Calculated properties

Compound & Symmetry & Case & Functional & Remark & ²⁷Al Fermi contact coupling A_iso [MHz] & ²⁷Al anisotropic hyperfine constant b (A∥ = a + 2b) [MHz] \\
\hline
α-Al2O3 & R-3c & C on O's site next to C on O's site, charge 0, spin 1, about C1 symmetry, nucleus: Al with 5 O at 1.87 to 2.02 Å and 1 C at 1.97 Å, 2.78 Å from the atom with the most spin & r2SCAN on HSE06 geometries & the isotropic part lacks core polarization & 90.6 & 5.61 \\
wurtzite AlN & P63mc & Ge on Al's site next to Sc on Al's site, charge 0, spin 1/2, about C1 symmetry, nucleus: Al with 4 N at 1.88 to 1.90 Å, 5.23 Å from the atom with the most spin & r2SCAN on HSE06 geometries & this charge is never the stable one; rough, as it's sensitive to the k-mesh; the isotropic part lacks core polarization & 17.9 & 0.68 \\